How well do first-principles methods describe UFe2Ge2 (I4/mmm)?

Lattice constant a
- calculated, DFT-PBEsol: 3.986 Å
- lab: 4.024 Å (ThCr2Si2 type)

Lattice constant c
- calculated, DFT-PBEsol: 9.47 Å
- lab: 9.964 Å (ThCr2Si2 type)

Band gap
- calculated, rVV10: 0.00 eV
- calculated, PBEsol+SOC: 0.00 eV
- calculated, DFT-PBEsol: 0.00 eV
- calculated, DFT (LDA): 0.00 eV
- calculated, DFT-r2SCAN: 0.00 eV
- calculated, optPBE-vdW: 0.00 eV
- calculated, BEEF-vdW: 0.00 eV
- lab: 0 eV (ThCr2Si2 type, a metal, no gap)